DFT results

* 4H-SiC, Ru on the Si site (Ru_Si), 4H polytype, charge -1, spin 1/2, on the hexagonal site of Si, about Cs symmetry, nucleus: C with 3 Si at 1.83 Å and 1 Ru at 2.07 Å, 2.07 Å from the atom with the most spin: HSE06 isotropic ¹³C hyperfine coupling a 16.2 MHz, axial ¹³C hyperfine coupling b (A∥ = a + 2b) 6.30 MHz, net spin on the atom (in its Voronoi cell) 0.073 electrons, net s spin on the atom (in its PAW sphere) 0.003 electrons, net p spin on the atom (in its PAW sphere) 0.028 electrons